Simulation summary

formula  symmetry  case  experimental value  theory  remark  result
F6FeGaRb  P312  sheared by +3.6% between the [0001] and [1-100] axes  -  PBEsol  doubtful: the cells may differ in a second way, such as a distortion that only some of them made, so their differences needn't come from the stated change  energy relative to the unstrained cell 0.779 meV/atom
C2PtU2  I4/mmm  -  -  MACE-MPA-0 (machine-learned potential)  -  volume 15.4 Å³ per atom
Ge3La  P6_3/mmc  -  -  PET-OMat-S (machine-learned potential)  -  volume 22.4 Å³ per atom
ThTlAuSe3  Cmcm  -  -  r²SCAN  -  median energy of the optical transitions 4.412 eV
rock-salt BiNp  -  -  a = 6.373 Å (NaCl type (B1))  PBEsol  -  lattice constant a 6.266 Å; density 12.04 g/cm³; mean distance to the nearest neighbour 3.133 Å
C12H10CuN12  P-1  -0.75% biaxial strain parallel to (001)  -  PBE0-1/3  -  net magnetic moment 0.03 μB per atom
Mn2RhSe4  C2/m  120° spiral spin structure  -  PBEsol  -  largest spin moment on one atom 2.798 μB; energy relative to the parallel start 20.37 meV per Mn atom
AgCo  R-3m  spin polarization neglected  -  LDA  -  density of states within about 0.4 eV of the Fermi level 2.032 states/eV per atom
Mo3Se6TaTe2  P3m1  -  -  LDA  doubtful: it includes the strain energy of another functional's geometry  formation energy -0.60 eV per atom
AuMo2Se4  Fd-3m  -  -  LDA  not the ground state; doubtful  volume 20.8 Å³ per atom
C3Te2  Cmce  -  -  r2SCAN+D3(BJ)  -  formation energy 1.05 eV per atom
LaRbS2  R-3m  -  -  WC  -  mean electron effective mass 0.68 electron masses
Cl2Li5PS4  Amm2  [010] axis strained uniaxially by -1.5%  -  HSE06@PBE  -  calculated smallest direct gap 3.821 eV
Ge2Pd7V  I4/mmm  -  -  r²SCAN  -  density of states within about 0.2 eV of the Fermi level 0.454 states/eV per atom; spin polarisation near the Fermi level 29.27 %; largest spin moment on one atom 1.773 μB
GaHf2Ni4Zn  P-3m1  [1-100] axis strained uniaxially by -1.6%  -  r²SCAN  -  reflectance at 589 nm 47.66 %; refractive index at 589 nm 2.650; extinction coefficient at 589 nm 2.633; refractive index at 193 nm 1.464; extinction coefficient at 193 nm 2.256
IrNi4W  F-43m  -  -  MACE-MPA-0 (machine-learned potential)  -  bulk modulus 321 GPa